DFT results

vdW-DF2 predicts that MgCp2 adsorbed on bare Pt(111) (molecular adsorbate, areal density 0.94 nm⁻²) (remark: partly dissociated, with a bond stretched by over 18%) has a shortest bond from adsorbate Mg to surface Pt of 2.64 angstrom.